Q: What does PBEsol give for Mg2SnSiN4 [Ama2]?
A: The volume is 12.2 Å³/atom.

Q: What does SevenNet-l3i5 (machine-learned potential) give for FeCuSi [Cmcm] (at 4 GPa)?
A: The volume is 11.6 Å³/atom.

Q: What does MACE-MPA-0 (machine-learned potential) give for Ca<sub>2</sub>IrBiO<sub>6</sub> [R-3]?
A: The volume is 13.9 Å³/atom.

Task: estimate the PBEsol result for Ge2HfSiO8 [Pmmm].
Answer: volume 9.9 Å³/atom

Task: estimate the HSE06 result for Ag<sub>2</sub>SbOF<sub>5</sub> [Imm2] (remark: doubtful: two programs disagree under PBEsol).
Answer: volume 19.8 Å³/atom

Task: estimate the r²SCAN result for V<sub>2</sub>WO<sub>8</sub> [Cmm2] (biaxially strained by +1% in the (001) plane).
Answer: volume 13.0 Å³/atom

Q: What does PBEsol give for Ru<sub>3</sub>Ni<sub>3</sub>Ge<sub>2</sub>Si<sub>2</sub> [Cm] (biaxially strained by -1% in the (010) plane)?
A: The volume is 13.4 Å³/atom.

Q: What does r2SCAN+D3(BJ) give for Sn<sub>3</sub>S<sub>3</sub>Se<sub>2</sub>Te [P3m1]?
A: The volume is 25.6 Å³/atom.